Relaxed structures from a DFT study of Al on Zr's site next to a vacancy of O in ZrO2 (P21/c); on the O site with 3 Zr at a mean 2.09 Å

They can include metastable forms, forms that only their symmetry keeps from distorting, and reference structures, such as a clean host or a free molecule. Many lattices were held, and may come from another functional. Learned potentials proposed many of the starting structures, and made any amorphous part.

A supercell with the defect (1 Al, 95 O and 47 Zr atoms, charge +2, net moment 1 μB), relaxed in HSE06:
143
Lattice="-4.2917 -10.4497 -5.2508 4.2917 -10.4497 5.2508 -11.1685 5.2249 5.2802" pbc="T T T"
Zr -3.377 -10.241 -3.751
O -4.94 -9.105 -2.789
O -4.494 -11.788 -2.502
O -4.48 -6.56 -2.508
O -2.619 -9.553 -1.855
O -7.731 -9.503 -1.889
O -2.614 -14.791 -1.839
O -2.601 -4.335 -1.838
Zr -6.058 -10.676 -1.528
Zr -6.044 -5.459 -1.528
Zr -3.814 -13.288 -1.104
Zr -8.956 -8.064 -1.091
Zr -3.812 -8.065 -1.113
O -2.104 -17.475 -0.868
O -2.097 -12.187 -0.8
O -7.263 -12.141 -0.76
O -12.437 -6.952 -0.777
O -7.274 -6.902 -0.752
O -2.102 -6.934 -0.787
O -0.216 -19.801 -0.223
O -5.371 -14.427 -0.111
O -0.167 -14.412 -0.129
O -10.52 -9.186 -0.103
O -5.356 -9.186 -0.131
O -0.257 -9.171 -0.127
O -10.534 -3.961 -0.109
O -5.353 -3.958 -0.139
O -0.224 -3.979 -0.134
O -4.914 -11.734 0.131
O -10.092 -6.506 0.138
O -4.928 -6.503 0.124
O -3.032 -13.983 0.783
O -8.17 -8.773 0.771
O -3.02 -8.745 0.787
O -8.174 -3.562 0.769
O -13.385 -3.502 0.802
O -3.028 -3.498 0.759
Zr -1.341 -18.109 1.064
Zr -1.349 -12.867 1.095
Zr -6.49 -12.843 1.111
Zr -11.639 -7.632 1.114
Zr -6.49 -7.622 1.112
Zr -1.358 -7.576 1.089
Zr -11.659 -2.409 1.099
Zr -6.478 -2.422 1.098
Zr -1.334 -2.394 1.111
Zr 0.766 -10.213 1.424
Zr -4.237 -15.455 1.549
Zr 0.912 -15.468 1.531
Zr -4.229 -10.234 1.521
Zr -9.398 -5.016 1.546
Zr -4.257 -4.993 1.502
Zr 0.914 -5.011 1.521
Zr -4.244 0.203 1.525
Zr -9.399 -10.218 1.551
O -2.543 -16.642 1.819
O -2.487 -11.34 1.839
O -12.838 -6.136 1.849
O -2.553 -6.11 1.825
O -7.697 -11.36 1.874
O -7.734 -6.209 1.937
O -7.676 -0.942 1.861
O -2.544 -0.928 1.853
O -5.806 -14.345 2.515
O -0.64 -14.321 2.495
O -10.959 -9.105 2.529
O -5.775 -9.113 2.513
O -10.966 -3.901 2.517
O -5.814 -3.896 2.494
O -0.653 -3.87 2.502
O -5.808 1.325 2.517
O -0.491 -9.076 2.558
O -5.367 -17.026 2.746
O -0.136 -11.761 2.727
O -0.24 -6.529 2.748
O -5.346 -11.801 2.753
O -10.499 -11.737 2.78
O -10.507 -6.577 2.782
O -5.355 -6.561 2.76
O -10.506 -1.373 2.766
O -5.343 -1.351 2.755
O 2.172 -10.145 3.043
O -8.629 -14.803 3.433
O -3.452 -14.773 3.386
O -3.431 -9.54 3.405
O -8.618 -4.301 3.408
O -3.471 -4.293 3.382
O -8.607 0.877 3.436
O -8.584 -9.469 3.45
Zr -6.932 -15.914 3.741
Zr -12.065 -10.673 3.736
Zr -6.924 -10.703 3.726
Zr -12.1 -5.456 3.715
Zr -1.799 -5.406 3.714
Zr -12.065 -0.235 3.747
Zr -1.769 -10.7 3.751
Zr -6.921 -5.442 3.756
Zr -6.907 -0.238 3.753
Zr -9.851 -13.318 4.134
Zr 0.533 -13.266 4.14
Zr -4.636 -8.053 4.135
Zr -4.678 -13.307 4.157
Zr -9.814 -8.031 4.195
Zr 0.382 -7.93 4.232
Zr -9.82 -2.839 4.16
Zr -4.671 -2.83 4.157
Zr -9.831 2.362 4.181
O 2.244 -12.091 4.419
O -8.128 -12.172 4.465
O -2.968 -12.164 4.468
O -2.949 -6.932 4.473
O -8.128 -1.734 4.488
O -8.208 -6.751 4.736
O -6.251 -9.166 5.15
O -1.111 -9.185 5.142
O -6.229 -3.961 5.114
O -10.981 -11.76 5.394
O -5.787 -11.724 5.379
O -0.626 -11.732 5.365
O -10.96 -6.481 5.393
O -5.755 -6.525 5.393
O -0.615 -6.53 5.373
O -10.934 -1.29 5.404
O -5.784 -1.271 5.395
O -10.903 3.892 5.406
O 1.284 -8.84 5.898
O -3.916 -8.766 6.039
O -3.889 -3.541 6.032
O -9.059 1.692 6.042
O -9.039 -3.622 6.096
O -9.06 -8.635 6.156
Zr -7.225 -7.756 6.323
Zr -2.24 -7.637 6.389
Zr -7.335 -2.384 6.378
Zr -5.062 -10.289 6.806
Zr -5.128 -4.976 6.792
O -8.534 -11.33 7.089
O -3.451 -6.177 7.128
O -8.556 -0.914 7.108
O -6.565 -3.772 7.702
O -6.611 -9.144 7.783
O -6.567 -6.514 8.003
Al -7.594 -5.64 9.301
